Relaxed structures from a DFT study of iPrOH adsorbed on bare wurtzite ZnO(10-10)

They can include metastable forms and reference structures, such as a clean host or a free molecule. Learned potentials proposed many of the starting structures, and made any amorphous part.

A slab (C3H8O65Zn64), relaxed in r2SCAN+rVV10 with the first 64 atoms held:
140
Lattice="12.9027 0 0 0 10.3924 0 0 0 30" pbc="T T F"
O 1.611 1.972 5
O 4.837 1.972 5
O 8.062 1.972 5
O 11.288 1.972 5
O 1.611 7.168 5
O 4.837 7.168 5
O 8.062 7.168 5
O 11.288 7.168 5
Zn 1.607 0.163 5.344
Zn 4.833 0.163 5.344
Zn 8.059 0.163 5.344
Zn 11.284 0.163 5.344
Zn 1.607 5.359 5.344
Zn 4.833 5.359 5.344
Zn 8.059 5.359 5.344
Zn 11.284 5.359 5.344
Zn 3.224 2.578 5.815
Zn 6.45 2.578 5.815
Zn 9.675 2.578 5.815
Zn 12.901 2.578 5.815
Zn 3.224 7.774 5.815
Zn 6.45 7.774 5.815
Zn 9.675 7.774 5.815
Zn 12.901 7.774 5.815
O 3.22 4.541 5.964
O 6.446 4.541 5.964
O 9.671 4.541 5.964
O 12.897 4.541 5.964
O 3.22 9.737 5.964
O 6.446 9.737 5.964
O 9.671 9.737 5.964
O 12.897 9.737 5.964
O 0.003 1.941 7.765
O 3.228 1.941 7.765
O 6.454 1.941 7.765
O 9.68 1.941 7.765
O 0.003 7.137 7.765
O 3.228 7.137 7.765
O 6.454 7.137 7.765
O 9.68 7.137 7.765
Zn -0.001 5.179 7.878
Zn 3.225 5.179 7.878
Zn 6.45 5.179 7.878
Zn 9.676 5.179 7.878
Zn -0.001 10.376 7.878
Zn 3.225 10.376 7.878
Zn 6.45 10.376 7.878
Zn 9.676 10.376 7.878
Zn 1.616 2.556 8.675
Zn 4.841 2.556 8.675
Zn 8.067 2.556 8.675
Zn 11.293 2.556 8.675
Zn 1.616 7.752 8.675
Zn 4.841 7.752 8.675
Zn 8.067 7.752 8.675
Zn 11.293 7.752 8.675
O 1.612 4.53 8.758
O 4.838 4.53 8.758
O 8.064 4.53 8.758
O 11.289 4.53 8.758
O 1.612 9.726 8.758
O 4.838 9.726 8.758
O 8.064 9.726 8.758
O 11.289 9.726 8.758
O 1.612 1.931 10.548
O 4.825 1.939 10.563
O 8.065 1.933 10.563
O 11.307 1.937 10.563
Zn 11.289 5.149 10.642
Zn 1.611 5.153 10.637
Zn 4.844 5.15 10.64
Zn 8.066 5.151 10.642
O 1.613 7.129 10.556
O 4.844 7.128 10.559
O 8.066 7.128 10.56
O 11.29 7.127 10.56
Zn 1.611 10.358 10.63
Zn 4.837 10.361 10.636
Zn 8.065 10.351 10.644
Zn 11.296 10.358 10.641
Zn 6.443 2.576 11.441
Zn 9.687 2.573 11.439
Zn 0.001 7.761 11.442
Zn 3.227 7.757 11.437
Zn 6.454 7.781 11.436
Zn 9.679 7.781 11.436
Zn 0.026 2.591 11.469
Zn 3.201 2.596 11.463
O 3.227 4.556 11.546
O 3.22 9.719 11.542
O 6.455 4.535 11.553
O 9.677 4.533 11.552
O 0.001 4.552 11.552
O 0.009 9.722 11.555
O 6.446 9.739 11.557
O 9.682 9.739 11.556
O 0.019 1.952 13.346
O 3.203 1.957 13.335
O 9.678 7.136 13.349
Zn 3.243 0.009 13.431
O 6.446 1.944 13.359
O 9.684 1.944 13.359
O 0.016 7.133 13.362
O 3.217 7.136 13.359
O 6.452 7.14 13.351
Zn 12.889 0.002 13.462
Zn 0.03 5.146 13.505
Zn 3.205 5.147 13.496
Zn 6.448 5.171 13.498
Zn 9.683 5.168 13.498
Zn 6.445 10.374 13.507
Zn 9.685 10.373 13.509
Zn 4.816 2.754 13.967
Zn 8.065 2.764 13.959
Zn 11.313 2.761 13.963
Zn 11.295 7.944 13.961
Zn 1.616 7.959 13.978
Zn 4.836 7.952 13.957
Zn 8.067 7.959 13.961
Zn 1.607 2.678 14.292
O 1.621 4.548 14.346
O 4.836 4.572 14.315
O 8.065 4.573 14.317
O 11.297 4.572 14.316
O 1.626 9.782 14.347
O 4.818 9.763 14.321
O 8.063 9.767 14.32
O 11.306 9.753 14.316
H 1.629 0.503 15.467
O 1.533 1.43 15.873
H 4.161 0.928 16.087
H 3.974 2.722 16.203
C 3.812 1.759 16.709
C 2.339 1.618 17.058
H 1.873 3.711 17.094
H 4.418 1.778 17.617
H 2.193 0.726 17.677
C 1.796 2.844 17.758
H 0.749 2.705 18.026
H 2.369 3.052 18.663

A slab (C3H8O65Zn64), relaxed in r2SCAN+rVV10 with the first 64 atoms held:
140
Lattice="12.9027 0 0 0 10.3924 0 0 0 30" pbc="T T F"
O 1.611 1.972 5
O 4.837 1.972 5
O 8.062 1.972 5
O 11.288 1.972 5
O 1.611 7.168 5
O 4.837 7.168 5
O 8.062 7.168 5
O 11.288 7.168 5
Zn 1.607 0.163 5.344
Zn 4.833 0.163 5.344
Zn 8.059 0.163 5.344
Zn 11.284 0.163 5.344
Zn 1.607 5.359 5.344
Zn 4.833 5.359 5.344
Zn 8.059 5.359 5.344
Zn 11.284 5.359 5.344
Zn 3.224 2.578 5.815
Zn 6.45 2.578 5.815
Zn 9.675 2.578 5.815
Zn 12.901 2.578 5.815
Zn 3.224 7.774 5.815
Zn 6.45 7.774 5.815
Zn 9.675 7.774 5.815
Zn 12.901 7.774 5.815
O 3.22 4.541 5.964
O 6.446 4.541 5.964
O 9.671 4.541 5.964
O 12.897 4.541 5.964
O 3.22 9.737 5.964
O 6.446 9.737 5.964
O 9.671 9.737 5.964
O 12.897 9.737 5.964
O 0.003 1.941 7.765
O 3.228 1.941 7.765
O 6.454 1.941 7.765
O 9.68 1.941 7.765
O 0.003 7.137 7.765
O 3.228 7.137 7.765
O 6.454 7.137 7.765
O 9.68 7.137 7.765
Zn -0.001 5.179 7.878
Zn 3.225 5.179 7.878
Zn 6.45 5.179 7.878
Zn 9.676 5.179 7.878
Zn -0.001 10.376 7.878
Zn 3.225 10.376 7.878
Zn 6.45 10.376 7.878
Zn 9.676 10.376 7.878
Zn 1.616 2.556 8.675
Zn 4.841 2.556 8.675
Zn 8.067 2.556 8.675
Zn 11.293 2.556 8.675
Zn 1.616 7.752 8.675
Zn 4.841 7.752 8.675
Zn 8.067 7.752 8.675
Zn 11.293 7.752 8.675
O 1.612 4.53 8.758
O 4.838 4.53 8.758
O 8.064 4.53 8.758
O 11.289 4.53 8.758
O 1.612 9.726 8.758
O 4.838 9.726 8.758
O 8.064 9.726 8.758
O 11.289 9.726 8.758
O 1.613 1.933 10.562
O 4.853 1.94 10.562
O 8.068 1.932 10.551
O 11.272 1.938 10.567
Zn 11.293 5.148 10.642
Zn 1.614 5.152 10.642
Zn 4.833 5.152 10.639
Zn 8.069 5.152 10.638
O 1.616 7.129 10.56
O 4.835 7.129 10.559
O 8.068 7.129 10.556
O 11.295 7.126 10.559
Zn 1.615 10.351 10.645
Zn 4.841 10.362 10.635
Zn 8.068 10.359 10.63
Zn 11.288 10.359 10.639
Zn 3.233 2.577 11.438
Zn 12.894 2.574 11.44
Zn 0.002 7.781 11.437
Zn 3.227 7.782 11.439
Zn 6.453 7.757 11.436
Zn 9.681 7.762 11.441
Zn 6.478 2.598 11.46
Zn 9.652 2.588 11.482
O 9.679 4.548 11.549
O 6.45 4.558 11.542
O 6.458 9.719 11.538
O 0.004 4.534 11.551
O 3.225 4.536 11.555
O 3.233 9.74 11.559
O 9.672 9.724 11.55
O 12.9 9.739 11.555
O 6.464 1.957 13.331
O 0.006 7.138 13.349
Zn 6.438 0.006 13.426
O 3.23 1.946 13.357
O 12.897 1.944 13.359
O 9.656 1.951 13.368
O 3.232 7.143 13.354
O 6.461 7.137 13.358
O 9.668 7.132 13.359
Zn 6.474 5.15 13.491
Zn 9.652 5.144 13.502
Zn 0 5.171 13.497
Zn 3.233 5.175 13.502
Zn 3.238 10.376 13.51
Zn 9.699 10.391 13.457
Zn 12.9 10.373 13.509
Zn 1.611 2.765 13.961
Zn 4.858 2.766 13.952
Zn 11.271 2.763 13.968
Zn 11.29 7.941 13.964
Zn 1.615 7.961 13.964
Zn 4.846 7.958 13.963
Zn 8.067 7.954 13.974
Zn 8.062 2.671 14.306
O 8.059 4.543 14.329
O 1.617 4.574 14.318
O 4.846 4.575 14.322
O 11.289 4.576 14.312
O 1.619 9.769 14.32
O 4.865 9.768 14.325
O 8.059 9.778 14.332
O 11.28 9.752 14.314
H 8.014 0.507 15.449
O 7.939 1.418 15.89
H 5.871 1.247 15.966
H 6.564 3.61 16.448
C 6.705 1.457 16.656
C 6.573 2.848 17.233
H 6.865 9.78 17.225
C 6.743 0.363 17.7
H 5.643 2.934 17.795
H 7.409 3.056 17.903
H 5.811 0.349 18.267
H 7.574 0.527 18.389

A slab (C3H8O65Zn64), relaxed in r2SCAN+rVV10 with the first 64 atoms held:
140
Lattice="12.9027 0 0 0 10.3924 0 0 0 30" pbc="T T F"
O 1.611 1.972 5
O 4.837 1.972 5
O 8.062 1.972 5
O 11.288 1.972 5
O 1.611 7.168 5
O 4.837 7.168 5
O 8.062 7.168 5
O 11.288 7.168 5
Zn 1.607 0.163 5.344
Zn 4.833 0.163 5.344
Zn 8.059 0.163 5.344
Zn 11.284 0.163 5.344
Zn 1.607 5.359 5.344
Zn 4.833 5.359 5.344
Zn 8.059 5.359 5.344
Zn 11.284 5.359 5.344
Zn 3.224 2.578 5.815
Zn 6.45 2.578 5.815
Zn 9.675 2.578 5.815
Zn 12.901 2.578 5.815
Zn 3.224 7.774 5.815
Zn 6.45 7.774 5.815
Zn 9.675 7.774 5.815
Zn 12.901 7.774 5.815
O 3.22 4.541 5.964
O 6.446 4.541 5.964
O 9.671 4.541 5.964
O 12.897 4.541 5.964
O 3.22 9.737 5.964
O 6.446 9.737 5.964
O 9.671 9.737 5.964
O 12.897 9.737 5.964
O 0.003 1.941 7.765
O 3.228 1.941 7.765
O 6.454 1.941 7.765
O 9.68 1.941 7.765
O 0.003 7.137 7.765
O 3.228 7.137 7.765
O 6.454 7.137 7.765
O 9.68 7.137 7.765
Zn -0.001 5.179 7.878
Zn 3.225 5.179 7.878
Zn 6.45 5.179 7.878
Zn 9.676 5.179 7.878
Zn -0.001 10.376 7.878
Zn 3.225 10.376 7.878
Zn 6.45 10.376 7.878
Zn 9.676 10.376 7.878
Zn 1.616 2.556 8.675
Zn 4.841 2.556 8.675
Zn 8.067 2.556 8.675
Zn 11.293 2.556 8.675
Zn 1.616 7.752 8.675
Zn 4.841 7.752 8.675
Zn 8.067 7.752 8.675
Zn 11.293 7.752 8.675
O 1.612 4.53 8.758
O 4.838 4.53 8.758
O 8.064 4.53 8.758
O 11.289 4.53 8.758
O 1.612 9.726 8.758
O 4.838 9.726 8.758
O 8.064 9.726 8.758
O 11.289 9.726 8.758
O 1.617 1.933 10.556
O 4.843 1.93 10.559
O 8.067 1.933 10.56
O 11.287 1.933 10.558
Zn 1.616 5.163 10.63
Zn 4.836 5.163 10.639
Zn 8.066 5.155 10.645
Zn 11.292 5.166 10.635
O 1.617 7.128 10.551
O 4.82 7.135 10.567
O 8.064 7.129 10.562
O 11.304 7.136 10.562
Zn 1.617 10.348 10.637
Zn 4.841 10.344 10.642
Zn 8.065 10.348 10.642
Zn 11.284 10.348 10.639
Zn 0.001 2.561 11.437
Zn 3.23 2.566 11.44
Zn 6.453 2.585 11.437
Zn 9.678 2.586 11.439
Zn 6.442 7.771 11.44
Zn 9.685 7.773 11.438
O 0.006 4.523 11.538
Zn 0.027 7.794 11.461
Zn 3.2 7.784 11.482
O 3.227 9.745 11.549
O 12.901 9.754 11.543
O 3.22 4.527 11.55
O 6.449 4.543 11.555
O 9.684 4.544 11.559
O 6.455 9.73 11.551
O 9.676 9.733 11.556
O 6.457 1.942 13.349
O 0.013 7.154 13.333
O 0.009 1.941 13.359
O 3.217 1.935 13.359
O 9.683 1.947 13.354
Zn 12.889 5.203 13.427
O 3.204 7.148 13.368
O 6.445 7.14 13.359
O 9.681 7.142 13.356
Zn 3.248 5.195 13.457
Zn 6.449 5.177 13.508
Zn 9.689 5.18 13.509
Zn 0.022 10.346 13.492
Zn 3.201 10.341 13.502
Zn 6.451 10.367 13.497
Zn 9.684 10.371 13.502
Zn 4.838 2.745 13.963
Zn 1.616 2.757 13.973
Zn 8.066 2.765 13.964
Zn 11.296 2.762 13.964
Zn 4.819 7.959 13.968
Zn 8.062 7.962 13.96
Zn 11.308 7.962 13.951
O 1.609 4.582 14.332
O 4.829 4.556 14.314
O 8.07 4.573 14.319
O 11.316 4.572 14.325
Zn 1.61 7.868 14.308
O 1.608 9.74 14.329
O 4.837 9.772 14.312
O 8.068 9.77 14.318
O 11.297 9.771 14.322
H 1.57 5.704 15.448
O 1.495 6.614 15.891
H 12.334 6.414 15.985
H 0.088 8.793 16.433
C 0.267 6.645 16.666
C 0.119 8.041 17.226
H 0.465 4.585 17.262
C 0.332 5.566 17.724
H 12.096 8.119 17.799
H 0.959 8.271 17.884
H 12.309 5.545 18.3
H 1.167 5.753 18.402
